Calculated properties

With PBEsol, we obtain for Pt substituting for Os (Pt_Os) in orthorhombic B2Os [Pmmn, #59] (on 1 of 8 sublattice sites) a D(E) averaged from about 0.4 eV below to about 0.4 eV above E_F of 0.273 states/eV per atom.
With LDA, we obtain for TiP-type HfP a D(E) averaged from about 0.4 eV below to about 0.4 eV above E_F of 0.284 states/eV per atom.
With optB88-vdW, we obtain for Al5Ni [Cmmm, #65] a D(E) averaged from about 0.4 eV below to about 0.4 eV above E_F of 0.442 states/eV per atom.
With PBEsol, we obtain for a neutral Ga-site vacancy (V_Ga) (site 2 of 4) in Bi5Ga6Sb [Pmm2, #25] (24-atom simulation cell) a D(E) averaged from about 0.4 eV below to about 0.4 eV above E_F of 0.359 states/eV per atom.
Calculations on Al2Ru3Si [P-3m1, #164] with PBE yield a D(E) averaged from about 0.4 eV below to about 0.4 eV above E_F of 0.502 states/eV per atom.
With r²SCAN+rVV10, we obtain for a substitutional Mg impurity (Mg_Cd) in hcp Cd (+2% biaxial strain in the (0001) plane, 1/36 doping) (remark: doubtful) a D(E) averaged from about 0.4 eV below to about 0.4 eV above E_F of 0.317 states/eV per atom.
With PBEsol, we obtain for a neutral N-site vacancy (V_N) in MoN2W [P63/mmc, #194] (32-atom simulation cell) a D(E) averaged from about 0.4 eV below to about 0.4 eV above E_F of 0.398 states/eV per atom.
Calculations on Ni2Pt6GeSi3 [Pm] with PBE yield a D(E) averaged from about 0.4 eV below to about 0.4 eV above E_F of 0.283 states/eV per atom.
Calculations on PdPtSe2Te2 [P3m1, #156] with vdW-DF2 yield a D(E) averaged from about 0.4 eV below to about 0.4 eV above E_F of 0.375 states/eV per atom.
Calculations on Fe2P-type Ni2P with LDA (VWN) yield a D(E) averaged from about 0.4 eV below to about 0.4 eV above E_F of 0.558 states/eV per atom.
Calculations on AlMg [Pmma, #51] with PBE yield a D(E) averaged from about 0.4 eV below to about 0.4 eV above E_F of 0.405 states/eV per atom, a highest Gamma-point phonon wavenumber of the calculated cell of 294.3 cm^-1 and a mixing energy relative to Mg and Al in the P63/mmc structure of -2.365 meV/atom.
With PBEsol, we obtain for Ga3In [Pmmm, #47] a D(E) averaged from about 0.4 eV below to about 0.4 eV above E_F of 0.416 states/eV per atom.
Calculations on PtGa [C2] with PBEsol (remark: doubtful: the k-mesh, or the interpolation on it, may be too coarse) yield a D(E) averaged from about 0.4 eV below to about 0.4 eV above E_F of 0.323 states/eV per atom.
Calculations on a neutral Nb-on-Hf antisite (Nb_Hf) in C3HfNbTa [Imm2, #44] (30-atom simulation cell) with r²SCAN+D3(BJ)+SOC yield a D(E) averaged from about 0.4 eV below to about 0.4 eV above E_F of 0.287 states/eV per atom.
Calculations on Sn substituting for Al (Sn_Al) (next to 4 Rh and 4 Ru) in Al5Rh2Ru3 [C2/m, #12] (doped with 20% tin) with PBEsol yield a D(E) averaged from about 0.4 eV below to about 0.4 eV above E_F of 0.294 states/eV per atom.
With PBE+D3(BJ), we obtain for Bi substituting for Ta (Bi_Ta) in NbS3SeTa [P3m1, #156] (on 1 of 4 sublattice sites) (remark: doubtful) a D(E) averaged from about 0.4 eV below to about 0.4 eV above E_F of 0.524 states/eV per atom.
Calculations on Pd substituting for Al (Pd_Al) in B2 AlSc (on 1 of 16 sublattice sites) with r2SCAN yield a D(E) averaged from about 0.4 eV below to about 0.4 eV above E_F of 0.512 states/eV per atom.
Calculations on C2GeSi2Sn [P3m1, #156] with optB88-vdW yield a D(E) averaged from about 0.4 eV below to about 0.4 eV above E_F of 0.113 states/eV per atom.
Calculations on a neutral Hf-on-Ga antisite (Hf_Ga) in Ga3Hf5 [P63/mcm, #193] (32-atom simulation cell) with PBE yield a D(E) averaged from about 0.4 eV below to about 0.4 eV above E_F of 0.776 states/eV per atom.
Calculations on Al2As3In4N3 [Cm, #8] with PBE yield a D(E) averaged from about 0.4 eV below to about 0.4 eV above E_F of 0.057 states/eV per atom and a mixing enthalpy with respect to Cmc21 In2AlN3 and Cmc21 In2AlAs3 of 115.3 meV/atom.
With LDA, we obtain for Ga substituting for Si (Ga_Si) (site 4 of 7) in C4Ge4Si7Sn [P3m1, #156] (doped with 14.3% gallium) a D(E) averaged from about 0.4 eV below to about 0.4 eV above E_F of 0.131 states/eV per atom.
With SCAN, we obtain for CN2Nb2V [P-6m2, #187] a D(E) averaged from about 0.4 eV below to about 0.4 eV above E_F of 0.416 states/eV per atom.
Calculations on MoRu6W [P-6m2, #187] with PBE yield a D(E) averaged from about 0.4 eV below to about 0.4 eV above E_F of 0.931 states/eV per atom.
With PBEsol, we obtain for a neutral Ga-on-Al antisite (Ga_Al) (site 8 of 8) in Al11Ga [Amm2, #38] (36-atom simulation cell) a D(E) averaged from about 0.4 eV below to about 0.4 eV above E_F of 0.385 states/eV per atom.